Computed values

marcasite-type nickel diarsenide, (001) surface, slab thickness = 3.6 Å
functional: r²SCAN
workfunction: 5.3 eV